{"compound": "gas-phase protolysis Ru(C2H5)Cp(CO)2 + H2O2 → Ru(OOH)Cp(CO)2 + C2H6", "method": "PW6B95-D3(BJ)//ωB97X-D3(BJ)", "remark": "the same calculation in ωB97M-V missed its lab check on activation energies", "relative enthalpy ΔH of the singlet TS in step 2 of 2 at 298 K (separated reactants as zero) [kJ/mol]": 54.5}
{"compound": "the gas-phase ligand exchange Hf(N(CH3)2)4 + BCl3 → Hf(N(CH3)2)3Cl + BCl2N(CH3)2", "method": "PBE0-D3(BJ)//ωB97X-D3(BJ)", "remark": "not checked against measurements", "relative enthalpy ΔH of the singlet TS in step 2 of 2 at 298 K (separated reactants as zero) [kJ/mol]": -149.9}
{"compound": "the gas-phase ligand exchange Rh(acac)(cod) + Al(CH3)2Cl → Rh(cod)Cl + Al(acac)(CH3)2", "system": "acac: acetylacetonate, cod: 1,5-cyclooctadiene", "method": "ωB97M-V//ωB97X-D3(BJ)", "remark": "not checked against measurements", "relative enthalpy ΔH of the singlet TS in step 1 of 2 at 298 K (separated reactants as zero) [kJ/mol]": -42.6}
{"compound": "gas-phase protonolysis Si(CH3)3(N(CH3)2) + HBr → SiBr(CH3)3 + HN(CH3)2", "method": "PW6B95-D3(BJ)//ωB97X-D3(BJ)", "remark": "the same calculation in ωB97M-V missed its lab check on activation energies", "relative enthalpy ΔH of the singlet TS in step 2 of 2 at 298 K (separated reactants as zero) [kJ/mol]": 1.4}
{"compound": "gas-phase reaction of TaI5 with HN(CH3)2 to form Ta(N(CH3)2)I4 by proton transfer and HI elimination", "method": "r²SCAN-D4//ωB97X-D3(BJ)", "remark": "the same calculation in ωB97M-V missed its lab check on activation energies; part of the path wasn't followed, so the barrier may be higher", "relative enthalpy ΔH of the singlet TS in step 2 of 2 at 298 K (separated reactants as zero) [kJ/mol]": -1.2}
{"compound": "the gas-phase addition MoOCl3 + BCl3 → Mo(BCl2O)Cl4", "method": "ωB97M-V//ωB97X-D3(BJ)", "remark": "not checked against measurements", "enthalpy of TS 2 of 2 at 298 K relative to the separated reactants, doublet surface [kJ/mol]": -11.4}
{"compound": "gas-phase protolysis Pt(MeCp)(CH3)3 + HBr → Pt(MeCp)(CH3)2Br + CH4", "method": "r²SCAN-D4//ωB97X-D3(BJ)", "remark": "the same calculation in ωB97M-V missed its lab check on activation energies", "relative enthalpy ΔH of the singlet TS in step 1 of 2 at 298 K (separated reactants as zero) [kJ/mol]": 70.9}
{"compound": "HfF4 + SiCl3 → HfF3 + SiCl3F (abstraction, gas phase)", "method": "ωB97M-V//ωB97X-D3(BJ)", "remark": "this method missed its lab check on activation energies; the saddle lies below the separated products; part of the path wasn't followed, so the barrier may be higher; strong spin-orbit coupling is left out", "transition-state enthalpy at 298 K (relative to the separated reactants, doublet path) [kJ/mol]": 9.1}
{"compound": "the gas-phase reaction Ru(C2H5)Cp(CO)2 + Si(O)(OSiH3)2 → Ru(OSi(OSiH3)2(CH2CH3))Cp(CO)2", "system": "second reactant: a molecular model of a silanone, which is an Si=O; surface modeled: silica", "method": "PW6B95-D3(BJ)//ωB97X-D3(BJ)", "remark": "not checked against measurements", "relative enthalpy ΔH of the singlet TS in step 2 of 2 at 298 K (separated reactants as zero) [kJ/mol]": -90.4}
{"compound": "the gas-phase ligand exchange PtH(CH3)2Cp + AlH3 → PtH2(CH3)Cp + AlH2(CH3)", "method": "ωB97M-V//ωB97X-D3(BJ)", "remark": "not checked against measurements", "relative enthalpy ΔH of the singlet TS in step 2 of 2 at 298 K (separated reactants as zero) [kJ/mol]": -13.7}
{"compound": "gas-phase reaction IrF5I + HI → IrF4I2 + HF", "method": "PW6B95-D3(BJ)//ωB97X-D3(BJ)", "remark": "the same calculation in ωB97M-V missed its lab check on activation energies; strong spin-orbit coupling is left out", "relative enthalpy of the transition state at 298 K, quartet path, step 1/2, versus separated reactants [kJ/mol]": -4.8}
{"compound": "ligand redistribution MoOF4(g) + BCl3(g) → MoOClF3(g) + BCl2F(g)", "method": "PBE0-D3(BJ)//ωB97X-D3(BJ)", "remark": "not checked against measurements", "relative enthalpy ΔH of the singlet TS in step 2 of 2 at 298 K (separated reactants as zero) [kJ/mol]": 13.2}